Simulation summary

We ran r2SCAN meta-GGA on boron-site iron (FeB) in boron nitride in #216 (net charge +1 e) (remark: such values missed their lab check, which had only other elements) and found that its mean initial-state B 1s binding energy shift of 11 atoms at 2.6 Å from the defect centre, relative to the pristine crystal is 0.73 eV.